Computed values

- amorphous SiO$_{2}$ functionalized with 4.1 Si-CH$_{3}$ groups per square nanometer, reaction Ru(tmm)(CO)3 → RuC7H6O3(CH3)* (in which the surface's Si-C bond parts, with what it took from the surface in brackets; Ru(tmm)(CO)3 = tricarbonyl(trimethylenemethane)ruthenium), surface cell area 1.45 nm², p = 10 Pa: transition-state theory on HSE06-D3(BJ)//r²SCAN+rVV10 (remark: r2SCAN+rVV10 missed its lab check on sticking probabilities; may include the release of crowding strain; one patch of a glass that a learned potential made; the saddle may be that of another motion; the slab may have a lower form; with estimated vibrations) log10 of the rate constant of the reaction from the adsorbed state in s⁻¹ (250 °C) -19.9